* Si3N4, Si knock-on, β-Si3N4 structure, bonded to 4 N, 182-atom cell at 0 K, kicked about 3° off [-1010], 55° from pointing at a bonded neighbour, on a line that passes 0.9 Å from the N atom 3.2 Å ahead, one trajectory after a recoil of 74 eV: r2SCAN molecular dynamics potential energy over the perfect crystal's (at 3.5 fs) 7.76 eV, potential energy over the perfect crystal's (at 5.05 fs) 11.40 eV, potential energy over the perfect crystal's (at 7.2 fs) 16.31 eV, potential energy over the perfect crystal's (at 11.25 fs) 33.60 eV, potential energy over the perfect crystal's (at 16.58 fs) 28.39 eV, potential energy over the perfect crystal's (at 24.35 fs) 31.03 eV